Relaxed structures from a DFT study of amorphous Ti60Si15C25; melt-quenched

They can include metastable forms, forms that only their symmetry keeps from distorting, and reference structures, such as a clean host or a free molecule. Many lattices were held, and may come from another functional. Learned potentials proposed many of the starting structures, and made any amorphous part.

A cell of the glass (35 C, 21 Si and 84 Ti atoms), relaxed in PBEsol with its volume free:
140
Lattice="12.2624 0 0 0 12.2624 0 0 0 12.2624" pbc="T T T"
Ti 7.696 2.727 0.074
Ti 3.117 10.915 0.141
Ti 0.768 0.584 0.233
C 6.85 11.074 0.319
Si 4.343 5.837 0.399
C 10.093 6.357 0.395
Ti 1.848 6.488 0.414
Ti 10.161 12.149 0.561
Ti 6.616 6.759 0.747
Ti 3.034 3.856 1.059
Ti 4.095 8.255 1.106
Ti 0.396 9.783 1.115
C 1.177 4.589 1.24
C 11.344 1.437 1.255
C 0.288 7.657 1.346
Ti 7.354 0.452 1.431
C 2.533 1.877 1.369
Ti 8.857 4.914 1.381
C 6.182 8.712 1.365
Ti 4.61 1.296 1.515
Ti 11.751 5.649 1.527
Ti 5.946 3.821 1.626
Ti 8.006 9.84 1.57
Ti 10.283 7.835 1.932
Ti 5.228 10.661 1.897
Ti 0.614 2.671 2.08
C 7.783 2.893 2.195
Ti 2.314 0.122 2.456
Ti 9.646 2.095 2.45
Si 2.595 9.943 2.489
Si 10.627 10.239 2.601
C 5.797 0.205 2.835
Ti 11.76 0.192 2.955
Si 6.835 5.713 3.095
Ti 4.167 5.931 3.059
Si 8.955 11.884 3.178
Ti 1.575 7.703 3.29
Ti 6.615 8.156 3.323
Si 10.659 4.38 3.448
Ti 3.37 2.778 3.519
Ti 1.263 4.78 3.572
Si 4.242 8.682 3.608
Ti 6.724 1.755 3.782
Si 4.384 0.413 4.11
C 1.329 2.72 4.13
Ti 6.557 10.992 4.134
Ti 8.196 3.958 4.205
Si 11.579 6.657 4.154
Ti 9.037 6.478 4.258
Si 5.53 3.862 4.442
C 2.56 6.158 4.393
Ti 9.029 9.341 4.488
Ti 11.581 2.308 4.77
Ti 0.226 10.459 4.763
Ti 1.827 0.789 4.908
Ti 3.264 10.482 5.002
C 8.334 11.392 4.969
C 12.123 0.271 5.09
Si 9.098 1.915 5.061
C 7.662 7.779 5.124
Ti 3.753 7.37 5.642
Ti 10.196 12.043 5.566
Ti 3.545 4.78 5.663
Ti 6.387 5.943 5.749
Ti 1.204 6.147 6.047
Si 1.66 8.728 6.042
Ti 6.112 8.759 6.021
Ti 11.069 4.85 6.055
Ti 1.479 3.243 6.176
Ti 7.468 0.658 6.345
Ti 4.37 1.915 6.364
C 5.313 3.936 6.384
Si 5.306 11.432 6.413
C 11.683 2.92 6.723
Si 8.658 5.117 6.695
Si 10.407 9.817 6.683
Ti 7.934 10.432 6.836
C 2.225 1.466 6.885
Ti 11.581 7.643 6.874
Ti 8.644 7.705 6.944
Ti 0.136 0.911 7.187
Ti 7.066 3.242 7.212
Ti 2.852 11.85 7.41
Ti 3.986 9.43 7.455
Ti 9.774 2.325 7.579
C 11.825 5.757 7.746
Si 5.038 7.17 7.885
Ti 0.527 10.204 7.907
Si 2.227 4.961 8.018
C 7.907 1.33 8.278
Ti 4.798 4.494 8.304
Ti 2.31 7.611 8.371
Ti 9.831 11.838 8.495
Ti 11.849 3.807 8.587
Ti 7.162 6.017 8.666
Ti 6.638 11.909 8.747
C 2.417 10.027 8.828
Ti 2.297 2.436 8.918
Ti 10.122 6.243 8.877
C 12.132 11.852 8.858
Ti 6.871 8.882 9.007
C 8.163 10.528 8.96
C 8.448 7.526 9.135
Si 4.261 0.612 9.224
C 6.673 4.113 9.163
Ti 9.667 9.127 9.182
Si 12.004 8.381 9.363
C 1.333 4.202 9.565
C 10.249 2.823 9.675
Ti 6.159 2.219 9.768
Ti 0.614 6.118 9.752
Ti 4.203 10.342 9.842
C 4.169 3.164 9.857
Ti 11.657 1.241 9.965
Ti 1.814 11.919 9.984
Ti 8.77 1.442 10.172
Ti 8.54 4.098 10.197
Ti 3.04 4.887 10.48
C 2.381 6.905 10.501
Ti 4.408 7.38 10.54
Ti 11.595 10.699 10.635
C 1.359 1.611 10.733
Ti 1.873 8.998 10.701
C 10.094 12.243 10.711
C 3.741 12.106 10.882
Ti 8.339 11.04 10.988
Ti 5.701 4.376 11.064
Si 10.768 5.176 11.249
Ti 8.613 6.896 11.257
Ti 5.704 0.095 11.431
Ti 3.404 1.867 11.408
Ti 0.856 3.538 11.488
C 3.897 9.177 11.498
Ti 11.505 7.619 11.733
Ti 6.028 9.388 11.717
C 1.15 10.842 11.67
Ti 10.573 2.682 11.976
C 5.659 2.173 12.099
C 7.433 4.881 12.141
Si 9.975 9.501 12.226

A cell of the glass (35 C, 21 Si and 84 Ti atoms), relaxed in PBEsol with its volume free:
140
Lattice="12.2489 0 0 0 12.2489 0 0 0 12.2489" pbc="T T T"
Si 12.185 8.111 0.209
Ti 10.911 3.88 0.411
Ti 5.362 5.83 0.514
Ti 2.603 7.521 0.519
Ti 3.749 2.575 0.554
Ti 7.473 9.752 0.61
Ti 0.695 5.777 0.823
Si 5.15 11.079 0.796
Ti 11.8 0.761 1.032
Ti 5.103 8.471 0.976
Ti 8.71 1.854 1.065
Ti 2.621 12.169 1.207
Si 10.323 6.437 1.351
Ti 10.123 9.396 1.535
C 6.964 5.278 1.688
Ti 1.116 2.905 1.792
Si 3.204 5.266 1.814
Si 2.279 9.716 1.825
Ti 7.665 7.34 1.861
C 6.868 1.25 2.047
C 2.867 1.702 2.163
C 1.91 6.643 2.248
Ti 6.261 3.292 2.26
Si 9.837 12.176 2.394
Ti 8.762 4.673 2.597
Si 11.558 4.793 2.748
C 8.357 9.312 2.716
Ti 12.248 10.992 2.744
Ti 7.245 11.392 2.66
Ti 4.829 0.774 2.806
Ti 0.397 8.16 2.778
Ti 10.563 2.546 3.032
C 5.445 8.068 3.013
Ti 4.609 10.129 3.106
Ti 5.686 5.923 3.287
Ti 3.351 7.684 3.338
Ti 3.478 3.288 3.442
C 11.11 9.449 3.366
Ti 8.116 1.562 3.741
Ti 9.919 7.786 3.833
Ti 1.83 0.848 3.854
C 5.365 4.014 4.109
Ti 1.304 5.849 4.096
C 9.061 3.389 4.221
Ti 6.947 8.863 4.19
Si 7.961 6.384 4.31
Ti 2.189 10.09 4.399
Ti 9.431 10.482 4.369
C 5.874 10.944 4.45
C 3.69 1.458 4.509
C 0.69 11.46 4.577
Ti 11.342 0.571 4.71
C 1.262 8.087 4.665
Ti 0.263 3.381 4.771
C 2.194 4.175 4.879
Ti 10.109 5.003 5.039
C 9.329 0.251 5.186
Ti 5.419 2.255 5.208
Ti 7.255 4.139 5.166
Ti 11.867 9.789 5.334
Ti 3.983 5.122 5.407
Ti 4.265 12.004 5.504
C 0.801 1.614 5.621
Ti 7.257 12.131 5.619
C 7.343 2.035 5.682
C 11.976 5.294 5.745
C 10.122 8.612 5.787
Ti 9.427 2.298 5.956
Ti 2.678 2.486 6.05
Ti 11.941 7.271 6.146
Ti 2.674 7.861 6.08
C 6.773 8.043 6.257
Ti 5.108 9.244 6.269
Si 6.12 6.227 6.378
Ti 8.74 7.261 6.551
Ti 1.009 12.032 6.615
Ti 1.491 4.989 6.807
Si 2.896 10.386 6.853
C 3.32 4.278 7.185
Ti 7.544 9.834 7.188
Ti 9.717 11.988 7.179
C 11.643 10.916 7.275
Ti 12.175 2.157 7.374
Si 4.419 1.401 7.605
Ti 5.251 3.892 7.598
Ti 7.166 1.802 7.712
C 7.532 11.941 7.653
Ti 11.047 4.865 7.789
Ti 10.249 9.401 7.807
Ti 8.105 4.596 7.957
Si 1.591 7.186 8.086
Ti 0.815 9.584 8.121
C 0.596 3.946 8.304
C 8.455 8.359 8.323
Ti 5.622 11.571 8.345
Ti 3.747 5.995 8.437
C 5.69 9.559 8.395
Si 9.732 2.239 8.528
Ti 6.419 7.652 8.533
Si 11.581 7.375 8.836
Ti 3.654 9.088 8.803
Ti 2.545 3.125 8.862
C 6.758 3.428 8.931
C 1.031 1.168 8.962
Ti 2.626 11.929 8.979
Ti 11.683 11.892 9.285
C 4.316 4.23 9.477
Ti 8.949 6.768 9.481
C 9.775 10.89 9.489
Ti 8.217 0.043 9.629
Ti 1.018 5.359 9.782
Ti 5.154 2.316 9.886
Ti 12.054 2.941 9.86
C 1.81 10.093 9.892
Ti 6.124 5.18 10.012
Ti 8.215 9.538 10.029
Si 9.809 4.309 10.138
Ti 1.483 8.03 10.423
Ti 7.859 2.741 10.489
Ti 10.874 9.227 10.566
Ti 5.689 9.937 10.607
Si 4.304 7.486 10.72
Ti 1.348 1.033 11.108
Ti 10.438 1.634 11.106
Ti 11.097 6.245 11.056
Si 4.006 0.343 11.216
Ti 3.477 4.968 11.154
Si 6.798 7.544 11.315
C 11.74 12.114 11.371
C 8.441 0.963 11.475
Ti 3.211 10.098 11.452
Si 1.433 3.655 11.663
Ti 9.753 11.549 11.841
Si 9.15 7.721 11.857
C 9.275 9.597 11.87
C 0.041 2.393 12.048
Si 5.997 3.527 11.974
Ti 0.671 10.515 11.972
Ti 6.44 0.872 12.235
Ti 8.187 5.175 12.162

A cell of the glass (35 C, 21 Si and 84 Ti atoms), relaxed in PBEsol with its volume free:
140
Lattice="12.2721 0 0 0 12.2721 0 0 0 12.2721" pbc="T T T"
Ti 2.666 3.196 0.091
Ti 5.574 3.155 0.078
Ti 8.433 3.924 0.1
Ti 6.609 8.567 0.316
Ti 9.485 7.577 0.398
C 1.622 8.616 0.365
C 0.458 3.77 0.45
Si 1.423 5.445 0.464
Ti 7.616 0.794 0.803
Ti 3.733 8.072 0.849
C 10.02 9.712 0.764
Ti 10.66 11.691 0.897
Ti 2.694 0.387 1.014
C 4.251 4.297 1.145
Ti 11.197 5.229 1.063
Ti 5.102 10.848 1.372
Ti 5.671 5.907 1.484
C 11.175 7.355 1.53
Si 5.139 1.056 1.733
Ti 1.473 10.214 1.809
Ti 0.86 7.513 1.916
Ti 8.28 10.342 1.917
Ti 10.069 2.101 2.114
Si 7.421 2.8 2.194
Ti 2.97 5.516 2.335
Ti 0.804 3.272 2.402
Si 0.148 0.73 2.527
Si 8.105 7.654 2.477
Ti 11.075 9.274 2.469
C 4.232 7.085 2.618
Ti 8.265 5.029 2.849
Ti 4.192 3.116 3.023
C 6.768 6.443 3.152
Ti 5.781 8.446 3.153
Si 10.672 4.142 3.438
Si 0.402 5.594 3.455
Ti 10.402 6.818 3.497
C 0.843 9.092 3.485
Ti 3.922 11.457 3.493
Ti 6.93 0.693 3.726
Ti 10.094 12.086 3.682
Ti 3.038 8.382 3.765
C 8.141 11.229 3.857
Ti 5.043 5.746 4.198
Si 6.387 3.281 4.301
Ti 2.151 1.506 4.38
Ti 8.755 9.334 4.409
C 4.515 9.65 4.409
Ti 1.259 11.054 4.401
Ti 2.236 4.469 4.719
Ti 8.885 2.436 4.812
Ti 11.704 2.065 4.874
Ti 6.317 10.683 4.892
Ti 7.466 6.827 5.069
C 6.939 8.747 5.077
C 3.061 12.145 5.139
C 3.412 2.912 5.237
Ti 0.695 7.605 5.209
Ti 11.326 9.699 5.161
Si 9.33 5.187 5.268
C 10.149 0.915 5.664
Si 3.025 6.651 5.711
C 6.692 0.364 5.849
Ti 4.725 1.219 5.826
Ti 11.812 4.944 5.784
Ti 5.145 8.085 5.78
Ti 8.643 11.736 5.927
C 0.824 1.201 6.121
C 5.762 6.014 6.139
Ti 3.755 10.478 6.163
Ti 10.273 7.573 6.301
C 9.591 9.662 6.28
Ti 11.751 11.974 6.375
Ti 6.983 4.371 6.504
Si 1.15 9.893 6.74
Ti 1.945 2.839 6.822
Ti 4.232 4.492 6.752
C 12.019 6.682 6.959
Ti 7.717 9.041 7.029
Ti 2.247 0.125 7.193
Ti 9.788 3.558 7.181
C 5.563 3.01 7.371
Si 8.504 6.322 7.499
C 4.253 12.067 7.525
Ti 7.201 1.784 7.552
Ti 1.491 5.741 7.551
Ti 6.22 11.572 7.747
Ti 9.881 0.959 7.93
Ti 2.82 8.193 7.885
Si 5.198 9.099 7.992
C 8.486 11.767 8.012
Ti 6.063 6.677 8.127
Si 12.226 3.777 8.182
Ti 10.119 10.344 8.192
Ti 12.228 8.186 8.433
C 11.481 11.968 8.409
Ti 10.877 5.77 8.484
Ti 4.47 1.576 8.592
C 2.34 1.738 8.569
C 7.993 10.56 8.622
Ti 0.287 1.422 8.703
C 8.74 2.654 8.697
Si 3.696 5.903 8.983
Ti 0.762 10.615 9.213
Ti 3.737 10.824 9.174
C 6.365 0.869 9.299
Ti 8.149 4.588 9.262
Ti 5.446 4.043 9.354
Ti 2.585 3.569 9.536
Ti 9.402 7.751 9.566
C 2.417 9.07 9.683
Ti 6.889 9.361 9.808
Ti 10.382 2.972 9.935
C 11.001 9.608 9.925
Ti 8.1 12.162 9.993
Ti 4.421 7.999 10.296
Ti 7.502 2.283 10.431
Ti 10.994 12.034 10.413
Ti 2.463 0.804 10.476
C 4.086 2.508 10.675
Ti 0.211 4.486 10.734
Si 11.566 6.966 10.739
Ti 1.807 7.296 10.807
Si 9.877 5.4 10.945
C 6.822 4.191 10.953
C 2.125 5.048 11.004
Ti 6.975 6.353 10.994
C 8.091 8.162 11.11
Ti 5.3 0.674 11.164
Ti 9.24 9.96 11.206
Si 4.969 10.133 11.322
Ti 2.49 10.039 11.492
C 3.779 11.651 11.477
Ti 4.016 5.477 11.598
Si 9.663 1.52 11.852
Ti 11.863 9.245 11.886
Si 0.682 11.663 11.917
C 5.301 7.053 12.032
Si 7.049 10.985 11.985
Ti 0.012 1.878 12.13
